Calculated properties

Q: What does r2SCAN give for v_Si-mediated B_Si diffusion in C54-TiSi2 (path: the lowest for long-range travel along one line) (remark: a rival form or path lies close; not checked against measurements)?
A: The activation volume for migration (positive when the barrier increases with pressure) is -0.3 Å³, the ∂Em/∂ε_biax in the (001) plane, tensile strain positive is 5 meV/% and the change in migration barrier per unit tensile strain, uniaxial stress along [100] is -8 meV/%.